Simulation summary

TaCu2Al (space group P4/mmm), (110) surface, 4.0 Å film by TM (remark: doubtful) -> density of states within about 0.2 eV of the Fermi energy 0.718 states/eV per atom
zircon-type HoVO4, (110)-oriented surface, 7.5 Å thin film by r2SCAN -> maximum spin magnetic moment on a single atom 3.950 μ_B
BaIn4Sb2 (space group C2/m, monoclinic), (010)-oriented surface, 12.7 Å thin film by HISS (remark: doubtful: it includes the strain energy of another functional's geometry) -> surface energy per unit area 0.4 J m⁻²
UAu2Al2 (space group Cmme, orthorhombic) by MS0 (remark: not the ground state) -> computed band gap E_g 0.0 eV
MnFe5Al6 (space group Cmmm, orthorhombic), (010)-oriented surface, 18.2 Å thin film by r2SCAN (remark: doubtful: the cells may be in different spin or electronic states, so their differences needn't come from the stated change) -> total magnetic moment per atom 0.8 μB per atom
RbCoBiCl6 (space group P312, trigonal), (11-20)-oriented surface, 10.0 Å thin film by HISS -> ionization energy 7.9 eV
MgSnAt4, neutral astatine vacancy (V_{At}) (next to 1 Mg and 2 Sn) in a sheet, 36-site supercell by PBEsol -> net spin magnetisation per cell 1 μ_B, maximum spin magnetic moment on a single atom 0.213 μ_B
NbTeBr3 (space group P2/c, monoclinic), neutral copper interstitial defect (Cu_{i}), 40-site supercell by HSE06+D3(BJ) (remark: doubtful) -> computed largest energy gap near the Fermi level 0.933 eV, computed HOMO-LUMO energy gap ΔE_HL 0.933 eV